Calculations on the etch step CH2F2(g) → CH2F (on 1 Hf and 1 O) + F (on 1 Hf) (CH2F2 breaking its C-F bond) on bare amorphous HfO2 (1.19 nm² cell) with transition-state theory on rev-vdW-DF2//r2SCAN+rVV10 (remark: not checked against measurements; one patch of a glass that a learned potential made) yield a log10 r (r in s⁻¹ per free site) from the gas phase at 1 Torr, 250 °C of 2.2, a log10 r (r in s⁻¹ per free site) from the gas phase at 1 Torr, 600 °C of 2.0, a log10 of the rate constant (s⁻¹) from the adsorbed state at 25 °C of 1.5, a log10 of the rate constant (s⁻¹) from the adsorbed state at 250 °C of 6.1 and a log10 of the rate constant (s⁻¹) from the adsorbed state at 600 °C of 8.6.